Calculated properties

Task: estimate the DD-r²SCAN result for an iridium substitutional on hafnium in monoclinic hafnium oxide (space group P21/c, No. 14) (net magnetization 1 μB (q = -2), 0 μB (q = -3)) (remark: one charge is never the lowest (negative U); such values missed their lab check).
Answer: emission linewidth at 0 K for electron capture by the -2 charge state 0.49 eV